Simulation summary

According to PET-OMat-S (machine-learned potential), tetragonal Cd3Zn2S4Te (I-4m2) has a formation energy from the elements of -0.63 eV atom⁻¹.
According to PBE+D3(BJ), hexagonal B2NP (P-6m2) has a formation energy from the elements of 0.18 eV atom⁻¹.
At the LDA level, Sn4S2TeSe (Pm) shows a formation energy from the elements of -0.38 eV atom⁻¹.
According to LDA, GaB2N2P (Cm) has a formation energy from the elements of -0.48 eV atom⁻¹.
At the PBEsol level, rhombohedral Ti2AlCuO6 (R3) shows a formation energy from the elements of -2.63 eV atom⁻¹.
At the r2SCAN level, orthorhombic WNb2TaO8 (Cmm2) shows a formation energy from the elements of -2.62 eV atom⁻¹.
At the r²SCAN+D3(BJ) level, trigonal Al4GaInSb6 (P3m1) (remark: doubtful: it includes the strain energy of another functional's geometry) shows a formation energy from the elements of -0.21 eV atom⁻¹.
According to PET-OMAD-S (machine-learned potential), ZrNbC2 (P4/mmm) has a formation energy from the elements of -0.81 eV atom⁻¹.
At the PBE level, tetragonal CrTiPb2O6 (P4/mmm) shows a formation energy from the elements of -1.87 eV atom⁻¹.
At the LDA level, AlB2N2P (P-6m2) shows a formation energy from the elements of -0.28 eV atom⁻¹.
At the RPBE level, β-Sn3N4 (remark: doubtful: it includes the strain energy of another functional's geometry) shows a formation energy from the elements of 0.48 eV atom⁻¹.
At the LDA level, orthorhombic NiNa2As2 (Cmcm) shows a formation energy from the elements of -0.33 eV atom⁻¹.
According to optB88-vdW, Sn2SbAsTe5 (P3m1) has a formation energy from the elements of -0.18 eV atom⁻¹.
According to SevenNet-l3i5 (machine-learned potential), tetragonal Ni3Pt2PdSi6 (P4mm) has a formation energy from the elements of -0.50 eV atom⁻¹.
According to PBE, YInBN3 (C2/m) (remark: doubtful: it includes the strain energy of another functional's geometry) has a formation energy from the elements of -0.23 eV atom⁻¹.
At the RPBE level, Cd3SnS2Se2 (P3m1) shows a formation energy from the elements of -0.57 eV atom⁻¹.
At the TPSS level, monoclinic GaInSc4N6 (Cm) (remark: doubtful: it includes the strain energy of another functional's geometry) shows a formation energy from the elements of -1.27 eV atom⁻¹.
According to SevenNet-0 (machine-learned potential), orthorhombic Hg3AuO2 (Pmma) (remark: doubtful: it includes the strain energy of another functional's geometry) has a formation energy from the elements of -0.14 eV atom⁻¹.
At the PBEsol level, α-Ga2O3 shows a formation energy from the elements of -1.93 eV atom⁻¹. In experiments on Ga2O3 (C2/m), the formation enthalpy is -1080 kJ/mol, or -2.24 eV/atom (298 K).
At the SevenNet-l3i5 (machine-learned potential) level, Na6S2O8FCl (Fm-3m) shows a formation energy from the elements of -1.94 eV atom⁻¹.
According to r2SCAN, PbSn2C3 (P3m1) has a formation energy from the elements of 0.93 eV atom⁻¹.
At the MS2 level, tetragonal InHF2 (P4/mmm) shows a formation energy from the elements of -1.52 eV atom⁻¹.
At the LDA level, tetragonal GeSb2Te4 (I-4m2) shows a formation energy from the elements of 0.03 eV atom⁻¹. When GeSb2Te4 (layered tetradymite-like, R-3m) is measured, the formation enthalpy is -79.14 kJ/mol, or -0.1172 eV/atom (298 K, silver-saturated, extrapolated from 455-505 K, EMF of galvanic cells).
According to LDA, monoclinic AlGa5N5As (Cm) (remark: doubtful: it includes the strain energy of another functional's geometry) has a formation energy from the elements of -0.57 eV atom⁻¹.